Computed values

## RbLiZnS2 in I-4m2, No. 119
GGA-PBEsol results
remark: doubtful: it relaxed to a cell whose proportions differ from the given one's by over 8%
mean atomic volume: 21.0 Å^3/atom

## Sc4Pb5Ge3 in Cm
r2SCAN meta-GGA results
mean atomic volume: 23.2 Å^3/atom

## Pd6SnTe2 in P-62m, (10-10) surface, 6.4 Å film
DFT-LDA results
remark: doubtful: it includes the strain energy of another functional's geometry
surface energy γ: 1.08 J/m2

## La2Co2BC3 in P1
HLE17 results
remark: doubtful: the average over energy may be far from the value at the Fermi level itself, and can even change the other way
electronic DOS in a window of about ±0.4 eV centered on the Fermi energy: 0.597 states/eV per atom